Simulation summary

We ran r2SCAN+rVV10 on Na3InCl6 (P-31c) and found that its mean Bader atomic volume of sodium is 9.3 Å3, its mean Bader atomic volume of indium is 13.5 Å3 and its mean Bader atomic volume of chlorine is 34.0 Å3.

We ran r2SCAN+rVV10 on C₂₆H₃₀Cl₂F₂N₄O₂Pd (P1̄) and found that its mean Bader atomic volume of fluorine is 16.0 Å3.